- Cs2HgGeBr6 [#123]: PBE volume 36.3 A^3/atom
- ScHf5 [#189], under 1 GPa: PBE volume 22.4 A^3/atom